At the DD-r²SCANH level, MgSe₂Sn (space group Pmc2₁) shows a calculated min. direct gap of 3.033 eV.

According to HSEsol, Zn3STe2 (space group P3m1) (+0.5% uniaxial strain along [1-100]) has a calculated min. direct gap of 1.081 eV.

According to HSE, Ag2CdGeS2Se2 (space group Fmm2) has a calculated min. direct gap of 1.184 eV.

At the DFT-LDA level, pyrite-type O₂Zn (+3% uniaxial strain along [110]) shows a calculated min. direct gap of 2.293 eV.

At the r²SCAN level, GeLu₂Te (space group I-42d) shows a calculated min. direct gap of 0.665 eV.

At the LC-ωPBE level, K2NiF4-type Ca₂GeO₄ (+0.5% uniaxial strain along [110]) shows a calculated min. direct gap of 11.25 eV.

According to B1WC, AsBa₂Cs₂P (space group P4mm) has a calculated min. direct gap of 1.734 eV.

At the HSE level, F₃O₃SeTl₃ (space group R3m) shows a calculated min. direct gap of 3.649 eV and a median ħω of optical transitions of 8.035 eV.

At the GGA-PBEsol level, C₁₂H₈N₄O₂ (space group C2/m) shows a calculated min. direct gap of 1.396 eV.

At the r²SCAN level, NaO₄Se (space group P-1) shows a calculated min. direct gap of 3.899 eV.

According to HSE, S₆SnTiZr (space group P-31c) (on the lattice of TiSnPtS6) has a calculated min. direct gap of 1.645 eV.

At the HSE level, La2As4O8BrCl (space group I4/mmm) shows a calculated min. direct gap of 1.754 eV.

At the TASK level, Al2S3 (space group I41md) shows a calculated min. direct gap of 4.556 eV. Measurements on Al2S3 (P61) find a band gap of 4.1 eV.

At the HSEsol level, Tl2PdF3I (space group Amm2) (on the lattice of Cs2PdF3I) shows a calculated min. direct gap of 2.080 eV.

At the HSE06@PBE level, SbSeI (space group Pnma) (+2.25% biaxial strain in the (001) plane) shows a calculated min. direct gap of 2.071 eV.

At the TASK level, AgAuBa₄O₆ (space group Cmcm) (at 20 GPa) shows a calculated min. direct gap of 2.266 eV.

According to vdW-DF-cx, F₁₂P₂Pd (space group P-1) (on the lattice of PdAs2F12) has a calculated min. direct gap of 0.488 eV.

At the HSE level, F₈Ga₂Pd (space group C2/m) (remark: doubtful: a missing or small moment may come from starting with too little spin, or none) shows a calculated min. direct gap of 2.846 eV.

According to r²SCANh, IOSc (space group C2/m) has a calculated min. direct gap of 3.162 eV.

According to GW (G₀W₀@HSE06), C8H6F3NO (space group P-1) (at 1.5 GPa) has a calculated min. direct gap of 6.115 eV.

According to HSE, AlCuGa₄Te₈ (space group P-42m) (-3% uniaxial strain along [001]) has a calculated min. direct gap of 1.065 eV and a median ħω of optical transitions of 4.703 eV.

At the HSE level, NbO₉Pb₄Ta (space group P3c1) shows a calculated min. direct gap of 3.362 eV.

According to B3LYP, C₆H₄BrNO (space group P2₁) has a calculated min. direct gap of 2.867 eV.

At the SG4 level, BeSe₂Te₂Zn₃ (space group Pmm2) shows a calculated min. direct gap of 1.347 eV.